Calculated properties

K4InCl5 (space group I4/m) by r2SCAN+D3(BJ) (remark: doubtful: it includes the strain energy of another functional's geometry) -> heat of formation -2.0 eV per atom
Sc2YLaO6 (space group Pmn21) by r²SCAN -> heat of formation -3.8 eV per atom